DFT results

CsLi₂Cl₃ (space group Cmcm), gap: G0W0 by the Bethe-Salpeter equation (on r²SCAN's bands, from G0W0's gap) -> theoretical photon energy of the first bright exciton (counted from G0W0's gap) 7.87 eV
farringtonite Mg3(PO4)2 (space group P21/c), gap: G0W0 by the Bethe-Salpeter equation (on r²SCAN's bands, from G0W0's gap) -> theoretical photon energy of the first bright exciton (counted from G0W0's gap) 8.38 eV